Calculated properties

tetragonal DyBi₂O₄Cl in #123 by HSE06 hybrid DFT (remark: 4f levels left out) → theoretical smallest direct band-gap energy E_g,dir 2.73 eV
B2 VRu in #221 by DFT (PBE) → largest atomic magnetic moment 0.57 Bohr magnetons, net magnetization 0.25 T, magnitude of the spin polarisation P at the Fermi energy 48 %, energy change from FM to the most stable non-FM ordering 5 meV per magnetic atom